PBEsol+DMFT predicts that the (110) surface of inverse Heusler Mn2CoGa in F-43m (4.0 Å film) has a largest lasting moment of a d shell in the paramagnet of 3.833 μB and a largest instantaneous moment of a d shell of 3.931 μB. PBE0 gives Al substituting for Sb (6-fold site) in Sb4Te3 in R-3m (1 in 16) (remark: doubtful) a computed widest gap near the Fermi level of 0.526 eV and a computed gap between filled and empty levels of 0.526 eV. DFT (PBEsol) predicts that a V(Pt)[0] center in BaRhPt2Ga4 intermetallic in R-3m, no. 166 (relative to the pure elements, supercell of 32 atoms) has a formation energy of 1.98 eV. HISS+SOC gives a (010)-oriented Ba2HgPSb surface in P21/m, no. 11 (11.7 Å thick layer) a computed band gap of 1.11 eV. DFT (PBEsol) gives Sr2RhGa6 in P-3m1 a bulk modulus of 63 GPa. rVV10 gives the zirconium scandium silicide Zr5Sc3Si in Fmm2, no. 42 a computed band gap of 0.00 eV. rev-vdW-DF2 gives a Ni(Rh) center in RhTe6I3 in R-3c, no. 167 (1 out of 4) a substitution energy of 1.38 eV. HISS gives a sheet of molybdenum ditelluride (MoTe2) an electron affinity of 3.73 eV. r2SCAN meta-GGA predicts that La substituting for W in WAlO4 in Cmmm (1 in 4) has a lattice constant a of 6.805 Å, a lattice constant b of 6.427 Å, a lattice constant c of 3.269 Å, a mean distance from the doped site to its 6 nearest neighbours of 2.502 Å and a change in volume per atom of 17.42 %. r2SCAN meta-GGA predicts that a V(P)[0] center (site 1 of 3) in Al7P3As4 in R3m, no. 160 (relative to the pure elements, supercell of 56 atoms) has a formation energy of 4.46 eV. HSE06 hybrid DFT gives W substituting for Sb in Y8Sb3Te4S in R-3m (1 in 6) a density of states within about 0.4 eV of the Fermi level of 0.361 states/eV per atom. rev-vdW-DF2 gives InSbS4 in P2/m, no. 10 a formation energy of -0.36 eV/atom.